Within PBEsol, an In-for-Pd substitution (12-fold site) in PdNi2Ge2 (P1) (1 of 6 replaced) is found to have a D(E) averaged from about 0.4 eV below to about 0.4 eV above E_F of 0.442 states/eV per atom.
Mg4RhAu2Ag (R-3m) was studied in MS0, where its D(E) averaged from about 0.4 eV below to about 0.4 eV above E_F equals 0.322 states/eV per atom.
Hf3PdCoCuAl3 (P-6) was studied in v2-sregTM (remark: doubtful: the average over energy may be far from the value at the Fermi level itself, and can even change the other way), where its D(E) averaged from about 0.4 eV below to about 0.4 eV above E_F equals 0.427 states/eV per atom.
Ni3InSnSe2 (R-3m) was studied in r²SCAN-L, where its D(E) averaged from about 0.4 eV below to about 0.4 eV above E_F equals 0.519 states/eV per atom.